Computed values

crystal  space group  case  theory  remark  result
the product complex of the gas-phase ligand exchange Nb((CH3)3CN)(N(CH3)2)3 + SiH2Cl2 → Nb((CH3)3CN)(N(CH3)2)2Cl + SiH2ClN(CH3)2  -  singlet  ωB97M-V//ωB97X-D3(BJ)  not checked against measurements  enthalpy relative to the separated reactants at 298 K -147.3 kJ mol⁻¹
reaction AlI* + H* → Al* + HI* on Al-terminated θ-CuAl2(001)  -  -  r²SCAN+rVV10//rev-vdW-DF2  this method puts whole depositions too far uphill  reaction energy for separately adsorbed reactants and products 1.29 eV
Sr₃Ti₂O₇ (Ruddlesden-Popper)  -  (001) film clamped to the lattice of LaNiO3, space group Ccce, the ideal Ruddlesden-Popper cell's axes a ≤ b  PBEsol on r²SCAN+rVV10 geometries  not checked against measurements  average strontium Born charge along a 2.45 e; mean strontium dynamical effective charge along the b axis 2.45 e; average Born effective charge of Sr along the c axis 2.68 e; average titanium Born charge along a 7.30 e; mean titanium dynamical effective charge along the b axis 7.30 e; average Born effective charge of Ti along the c axis 5.56 e
dissociative electron attachment to gas-phase GeF₂Br yielding F⁻ and GeFBr  -  -  B2GP-PLYP-D3(BJ)//ωB97X-D3(BJ)  not checked against measurements  thermodynamic threshold (T = 0 K) -0.24 eV
AlN with 33.3% cation-site In doping in the layered-hexagonal (h-BN-type) phase, layers held planar  -  clamped to the wurtzite phase's (0001) plane at +2% biaxial strain, one quasi-random Al32In16N48 cell  r²SCAN+rVV10  -  mean qB(Al) 2.51 e; mean qB(In) 1.62 e; mean qB(N) -2.21 e
gas-phase electron-impact dissociative ionization e + Pt(CO)₄ → Pt(CO)₃⁺ + CO + 2e  -  -  PBE0-D3(BJ)//ωB97X-D3(BJ)  not checked against measurements  thermodynamic threshold (T = 0 K) 9.31 eV
OH-terminated amorphous Al₂O₃ (7.2 OH nm⁻²)  -  inhibitor layer of (3-aminopropyl)triethoxysilane (bound by APTES + OH* → SiC9H22NO3* + H2O), 1.11 nm² cell  rev-vdW-DF2//r²SCAN+rVV10  r2SCAN+rVV10 missed its lab check on layers' densities and losses; another form of the layer is likelier; one patch of a glass that a learned potential made; some protons have moved; the slab has a lower form  ΔE per molecule added, θ = 0 → 0.9 nm⁻² -0.71 eV; ΔE per molecule added, θ = 0.9 → 1.8 nm⁻² -0.40 eV
the reaction 3 Ir(acac)3(g) + 10 SiH2I2(g) → Ir3Si5(s) + 5 SiI4(g) + 9/2 CH3CHCH2(g) + 9 CH2CO(g) + 9/2 C2H4(g) + 9/2 CO2(g) + 10 H2(g)  -  acac: acetylacetonate  r²SCAN+rVV10//rev-vdW-DF2  this method missed its lab check, putting depositions too far uphill  ΔE_rxn (electronic) 11.24 eV; Gibbs reaction energy at 200 °C, all gases at 1 bar each -8.11 eV; Gibbs reaction energy at 300 °C, all gases at 1 bar each -11.70 eV; Gibbs reaction energy at 400 °C, all gases at 1 bar each -15.27 eV
alpha-quartz silica  -  Pt on the Si site, charge 0, spin 1, about C2 symmetry, nucleus: Si with 4 O at 1.61 to 1.63 Å, 3.17 Å from the atom with the most spin, mean of 2 alike  DFT-HSE06  -  Voronoi spin population of the atom 0.001 electrons; local s-channel spin population (PAW-sphere projection) -0.001 electrons; local p-channel spin population (PAW-sphere projection) -0.002 electrons; integrated d spin density inside the atomic PAW sphere 0.003 electrons
isolated neutral Cl–Ga atom pair  -  lowest electronic state found, relative to the separate atoms  scalar-relativistic CCSD(T)  not checked against measurements  potential energy of interaction with the atoms 0.5 Å apart 1030.3 eV; potential energy of interaction with the atoms 0.6 Å apart 562.3 eV; potential energy of interaction with the atoms 0.7 Å apart 316.0 eV; potential energy of interaction with the atoms 0.8 Å apart 189.6 eV; potential energy of interaction with the atoms 0.9 Å apart 119.9 eV; potential energy of interaction with the atoms 1 Å apart 77.93 eV
Si2N2O  Cmc21  H migration by the interstitial mechanism, path: the lowest for long-range travel along one line, charge +1  DFT-r2SCAN  a rival form or path lies close; not checked against measurements  minimum eigenvalue of ΔPij = Pij(saddle) − ⟨Pij(ground state)⟩, averaged over orientations, P being the elastic dipole tensor (positive for expansion) -1.4 eV; ΔP2 (ΔP1 ≤ ΔP2 ≤ ΔP3), principal values of the saddle-point elastic dipole minus the orientation-averaged ground-state dipole, positive = expansive 3.6 eV; highest principal value of the activation elastic dipole tensor (saddle point minus orientation-averaged ground state, positive for expansion) 7.3 eV
polar orthorhombic (Pca21) Hf0.5Zr0.5O2 with La on 6.25% of the cation sites and compensating vacancies on 1.56% of the O sites  -  (111) film at +3% biaxial strain, one quasi-random Hf15Zr15La2O63 cell, uniform polarization reversal through the tetragonal structure  r²SCAN+rVV10  not checked against measurements; the tetragonal structure is distorted; the reversed state isn't stable  activation energy to reach the tetragonal phase 6.4 meV per formula unit
Al1 Mo3  Pm3̄n  random vacancies on the Al sublattice, 12.0 per 100 lattice sites, or 48% of the Al sites  DFT-PBEsol  -  rms displacement u_rms of atoms from their lattice sites 0.11 angstrom; largest principal strain against the perfect crystal at equal volume (in any cell, uncertain by up to 2 points) 1.2 %
polar orthorhombic HfO₂ (space group Pca2_1) with compensating V_O on 3.12% of O sites and Al on 12.5% of cation sites, the dopants filling adjacent cation planes normal to the b axis in turn  -  stress-free, Hf28Al4O62 cell, lowest unconstrained path found for polarization reversal in 32 formula units  r²SCAN+rVV10  not checked against measurements  switching barrier Eb 23.0 meV per formula unit
cyclo[CCCH2CHCHCHCHCH] adsorbed on Al/Ir-terminated IrAl(110)  -  -  rev-vdW-DF2  -  minimum adsorbate–surface C–Ir distance 2.11 angstrom; minimum adsorbate–surface C–Al distance 2.16 angstrom; r_max(C–C), adsorbate-internal bonds 1.53 angstrom
Si(111) covered with adsorbed chlorine  -  reaction GeH4(g) + Cl* → GeH3* + HCl(g) (exchange with a surface group; the two bonds swap partners) at a surface Si atom, 1.15 nm² cell  HSE06-D3(BJ)//r²SCAN+rVV10  not checked against measurements  forward barrier from the adsorbed state 3.16 eV; ΔETS (vs. separated reactants) 2.98 eV; backward activation energy from the adsorbed product complex 2.79 eV; effective activation barrier E_eff (maximum height of any state above any preceding state, desorption included) 3.16 eV
an intermediate of the gas-phase ligand exchange Rh(CH2CHCH2)(CO)2 + SiH2Cl2 → RhCl(CO)2 + SiH2ClCH2CHCH2  -  singlet, whose only reacting bonds are the old Rh-C and the new Rh-Cl  ωB97X-D3(BJ)  -  Si-C bond distance (bond that forms during the reaction) 3.15 angstrom; Mayer bond order of the Si–C bond formed in the reaction 0.08
gas-phase dissociation BMeBr2 → BMeBr + Br  -  -  r²SCAN-D4//ωB97X-D3(BJ)  not checked against measurements  BDE at 0 K 4.29 eV
isolated slab with 8 metal-atom layers built from bulk P21/c ZrO₂ in the (011) orientation  -  with 1 H2O taken up on each face per 38 Å² cell  r²SCAN+rVV10  not checked against measurements; sensitive to the arrangement of H; the k-mesh can miss a band edge  χ (bulk CBM, two-surface average) 2.02 eV
oxygen adatom on a single layer of WSi₂N₄ in vacuum, with no substrate  -  -  dielectric-dependent range-separated hybrid r²SCAN  -  equilibrium charge state at midgap -1 e; stable charge state, max. 0.00 e; most negative stable charge state -2 e
Bi-doped Σ11 (113)[11̄0] symmetric tilt grain boundary in fcc Cu  -  one solute atom per 0.85 nm²  DFT-r2SCAN  this method missed its lab check  segregation energy at the preferred site with respect to the substitutional position in bulk Cu (negative = exothermic) -0.59 eV
V_OH defect (one H inside an O vacancy) in a-In-Ga-Zn-O with In:Ga:Zn = 2:1:2  -  charge +1, with H bonded to Ga at 1.54 Å, and 2.49 Å from the nearest O  DFT-r2SCAN  a learned potential made the glass; this method's wavenumbers just missed their lab check  highest H vibrational frequency in the harmonic approximation 1991 cm-1; q_Bader(H) -0.40 e
Ta (tantalum)  Im3̄m  isolated 1.17 nm thick (110) slab, 5 atomic layers, with 6.5 Cl atoms/nm² adsorbed in an ordered layer on the top face  RPBE on rescaled r²SCAN geometries  not checked against measurements  adsorption energy per Cl atom relative to ½ Cl₂ (negative = bound, no ZPE) -2.79 eV
gaseous AlMe2(hfac)  -  name: (hexafluoroacetylacetonato)dimethylaluminium  ωB97X-D3(BJ)  -  q_Hirshfeld(Al) 0.52 e; Hirshfeld charge on each CH3 ligand -0.20 e; Hirshfeld charge on the hexafluoroacetylacetonato ligand -0.12 e
NiSi (nickel monosilicide)  Pnma  isolated 1.67 nm thick (001) slab, 24 atomic layers, both faces Si-terminated and cut 0.59 Å above the next Ni layer  DFT-r2SCAN  a slightly lower magnetic state may exist  N(EF) 0.345 states/(eV atom)
Ga₂O₃ (amorphous)  -  O atom (bonded to 3 Ga; 3.81 Å from the defect) at an O vacancy holding one H (charge -1; as H on metal; the missing O was bonded to 4 Ga; nearest metals Ga at 1.9 Å, Ga at 2.1 Å, Ga at 2.2 Å, Ga at 2.3 Å and Ga at 3.2 Å)  LAK on r²SCAN geometries  such values missed their lab check; a learned potential made the glass; metals trap two of the electrons, and in HSE06 such forms are almost never as stable as charge +1  ¹⁷O quadrupolar coupling constant C_Q 5.65 MHz
clean Si0.75Ge0.25(001)-2×1, strained to the lattice of Si (−1.0%)  -  reaction SiH2Cl2(g) → SiHCl2* + H* (dissociative adsorption; SiHCl2 goes to the Ge atom and H to the Si atom) at the two atoms of one dimer (bare Si and bare Ge), 2.36 nm² cell  HSE06-D3(BJ)//r²SCAN+rVV10  not checked against measurements; one random arrangement of the alloy  binding energy before reaction (negative if bound) -0.64 eV; overall reaction energy, from the separated reactants to the product -2.26 eV
the gas-phase dissociation SiMe(OH)2 → Si(OH)2 + CH3  -  -  B2GP-PLYP-D3(BJ)//ωB97X-D3(BJ)  not checked against measurements  BDE at 0 K 1.70 eV
Ge dangling bond (backed by three Si) with added H near the interface of SiO2 on relaxed Si0.75Ge0.25(001)  -  0.6 Å into the Si0.75Ge0.25 from interface 2  DFT-r2SCAN  one site in one model; a lower structure may be missing; the same calculation in HSE06 missed its lab check  energy released on binding a free H atom, with the defect in charge state 0 both before and after 3.32 eV; hydrogen binding energy referenced to the free atom (Fermi energy at the Si₀.₇₅Ge₀.₂₅ valence-band maximum, positive if favourable) 3.32 eV; H binding energy relative to the gas-phase atom (positive when bound, EF midway between the VBM and CBM of Si₀.₇₅Ge₀.₂₅) 3.05 eV; binding energy relative to an isolated H atom with the Fermi level at the conduction band minimum of Si₀.₇₅Ge₀.₂₅ (positive = bound) 2.72 eV
a-InGaZnO (In:Ga:Zn = 2:2:1)  -  Zn atom (bonded to 4 O; 3.90 Å from the defect) at interstitial H (charge -1; as H on metal; nearest metals Zn at 1.7 Å, Ga at 1.7 Å, Ga at 3.1 Å, Ga at 3.4 Å and Zn at 3.5 Å)  HSE06 on r²SCAN geometries  such values missed their lab check; a learned potential made the glass; usually not the lowest form at this charge  ⁶⁷Zn quadrupolar coupling constant C_Q -42.7 MHz
amorphous Ga-Zn oxide (Ga:Zn = 1:1)  -  Zn atom (neighbours O at 1.96, 1.97, 1.99 and 2.01 Å; nearest metal Zn at 2.86 Å; 5.09 Å from the defect) at an O vacancy (charge +1; the missing O was bonded to 1 Ga and 3 Zn; nearest metals Ga at 1.9 Å, Zn at 2.5 Å, Zn at 2.6 Å, Zn at 2.7 Å and Ga at 3.6 Å)  DFT-r2SCAN  a learned potential made the glass; this form is never the stable one in HSE06  l = 0 component of the spin population in the atom's PAW augmentation sphere 0.002 electrons; l = 1 projected spin population in the atom's PAW augmentation sphere 0.002 electrons; on-site d spin population (PAW sphere) 0.001 electrons
reaction 3 Rh(acac)3(g) + 4 SiH4(g) → Rh3Si4(s) + 9 CH3CCH(g) + 63/8 CH2CO(g) + 9/4 CO2(g) + 8 H2(g) + 45/8 H2O(g)  -  acac: acetylacetonate  ωB97M(2) with measured sublimation enthalpies and rev-vdW-DF2's formation energy of the solid  the same calculation in ωB97M-V missed its lab check  enthalpy change of the reaction at 298 K 18.95 eV